First-principles data

Crystal	System	Theory	Remark	∂E_m/∂ε_biax in the (001) plane, tensile strain positive [meV/%]	Change in migration barrier per unit tensile strain, uniaxial stress along [100] [meV/%]
ferroelectric orthorhombic HfO2	interstitial ruthenium diffusion, path: the lowest for long-range travel along one line, charge +1	DFT-HSE06	a rival form or path lies close; the supercell may bias an open shell's anisotropy; not checked against measurements	-65	-22